Computed values

| Crystal | Symmetry | System | Method | Result |
|---|---|---|---|---|
| GaCr2Ti2C3 | P63/mmc | double counting: fixed, bands: pbesol, kelvin: 600 | PBEsol+DMFT at 600 K with a fixed double counting | magnetic ions' share of the states at the poorer edge of the gap by DMFT, taken as 0 if there is no gap or a wide band sets it 0.00 % |
| Ag5AlS4 | Cc | - | r²SCAN+rVV10 | net moment 0.0 μB/atom |
| BeSeO4 (beryllium selenate) | I-4 | - | HSE06 | calculated band gap 6.6 eV |
| ScMoO3 | P-1 | - | HSE06 | volume 12 Å³/atom |
| YGe2N3 | P6322 | - | r2SCAN | energy of formation -0.7 eV/atom |
| WAlO5 | P-421m | - | r²SCAN+rVV10 | energy of formation -2.5 eV/atom |
| K15Zr8ClO24 | P1 | - | HSE06 | energy of formation -2.5 eV/atom |
| AgCo2Zr | P3 | - | r2SCAN | energy of formation -0.1 eV/atom |
| Fe8Nb7Sb8 | F-43m | double counting: fixed, bands: pbesol, kelvin: 600 | PBEsol+DMFT at 600 K with a fixed double counting, paramagnetic | paramagnet's gap by DMFT 0.0 eV; mass enhancement by DMFT 1.74; electronic heat capacity coefficient γ by DMFT, per formula unit 60.4 mJ/(mol K²); paramagnet's largest lasting local moment along one axis by DMFT 0.59 μB; largest instantaneous local moment along one axis by DMFT 1.81 μB |
| H12O2KV3F24 | R-3 | start: r²SCAN | GW (G0W0 from r²SCAN) | calculated band gap 7.5 eV |
| NiW2Ti | F-43m | - | r2SCAN | largest atomic moment 0.61 μB; magnetisation 0.00 T; size of the spin polarisation at Fermi level 0.00 %; lead of parallel spins over the best other order -18 meV per magnetic atom |
| Ni16Ca5H19 | P4/mmm | - | r2SCAN | bulk modulus 129 GPa |
| fluorite-type lead dioxide | - | - | r²SCAN+rVV10 | net moment 0.0 μB/atom |
| RuHfCu2S5 | I-4 | - | r²SCAN+rVV10 | density 5.92 g/cm³; energy above competing phases 78 meV/atom; cohesive energy 4.96 eV/atom; states at Fermi level 0.40 per eV per atom |
| Be3Mg2Cs2F12 | P213 | - | a fit to the RPA's screening (on r²SCAN's bands) | inverse range of the screening 1.41 Å⁻¹ |
| Fe9Si3O16 | R3m | - | r2SCAN | energy of formation -1.9 eV/atom |